DFT results

## V_O at the 180° (010) DW in polar o-phase Hf0.5Zr0.5O2 (Pca2_1), with the tetragonal pattern kept and the polar layers in register, cations ordered in planes that alternate along c, at -1% biaxial strain across the polar axis, charge 0, defect at (0.25, 0.75, 0.25) of the non-polar parent's cell, 3-fold O site, one defect per 53 Å² of wall, wall moving with oxygen staying in its cation tetrahedron
r2SCAN+rVV10 results
remark: not checked against measurements; the wall slides freely from some places
ΔE_barrier for the DW to pass the defect, overall, easier direction: 0.228 eV
overall barrier to wall passage through the defect, higher-barrier direction: 0.261 eV

## Fe in place of Ti paired with a vacancy of O at the 180° domain wall on (110) in tetragonal PbTiO3, with a and b clamped to SrTiO3, charge +1, defect at (0.5, 0.5, 0.5) and (0.5, 0.5, 0) of the non-polar parent's cell, one defect per 91 Å² of wall
r2SCAN on r2SCAN+rVV10 geometries results
remark: not checked against measurements; the wall slides freely from some places; uncorrected for its images' field, which can attract the wall
ΔE_barrier for the DW to pass the defect, overall, easier direction: 0.539 eV
overall barrier to wall passage through the defect, higher-barrier direction: 0.862 eV

## N in place of O at the 180° domain wall on (010) in polar orthorhombic (Pca21) ZrO2, with the tetragonal pattern kept and the polar layers in register, charge -1, defect at (0.25, 0.25, 0.25) of the non-polar parent's cell, 4-fold O site, one defect per 54 Å² of wall, wall moving with oxygen staying in its cation tetrahedron
LDA on r2SCAN+rVV10 geometries results
remark: not checked against measurements; uncorrected for its images' field, which can attract the wall
ΔE_barrier for the DW to pass the defect, overall, easier direction: 0.402 eV
overall barrier to wall passage through the defect, higher-barrier direction: 0.404 eV

## polar orthorhombic Pca2₁ Hf0.5Zr0.5O2 with Gd on an Hf site paired with a vacant O site at the 180° domain wall on (100), tetragonal-reversing, in-register wall, planar cation ordering alternating along c, q=+1, defect at (0, 0, 0) and (0.25, -0.25, 0.25) in non-polar parent coordinates, O(3-fold) site, wall area per defect 51 Å², cross-plane O path for wall motion
r2SCAN+rVV10 results
remark: not checked against measurements; the wall slides freely from some places; a well on the path isn't counted; uncorrected for its images' field, which can attract the wall
ΔE_barrier for the DW to pass the defect, overall, easier direction: 1.439 eV
overall barrier to wall passage through the defect, higher-barrier direction: 1.469 eV

## magnesium substituted on the hafnium site at the 180° domain wall on (010) in ferroelectric Pca2_1 HfO2, DW type: tetragonal pattern conserved with no polar-layer offset, charge: -2, defect position in nonpolar parent cell: (0, 0, 0), DW area per defect: 53 Å², DW motion: O stays in its cation tetrahedron
LDA on r2SCAN+rVV10 geometries results
remark: not checked against measurements; uncorrected for its images' field, which can attract the wall
ΔE_barrier for the DW to pass the defect, overall, easier direction: 0.450 eV
overall barrier to wall passage through the defect, higher-barrier direction: 0.473 eV

## polar orthorhombic Pca2₁ ZrO2 with Al on an Zr site paired with a vacant O site at the 180° domain wall on (010), same tetragonal distortion in both domains, no polar-layer offset, q = +1, complex at nonpolar parent coordinates (0, 0, 0) and (0.25, -0.25, -0.25), 3-coordinate O site, 54 Å² of DW per complex, DW motion without O leaving its cation tetrahedron
PBEsol on r2SCAN+rVV10 geometries results
remark: not checked against measurements; the wall slides freely from some places; uncorrected for its images' field, which can attract the wall
ΔE_barrier for the DW to pass the defect, overall, easier direction: 0.297 eV
overall barrier to wall passage through the defect, higher-barrier direction: 0.399 eV